Computed values

KNa2Sc3Se6 (Cm) by AM05 => E<sub>f</sub> -1.54 eV/atom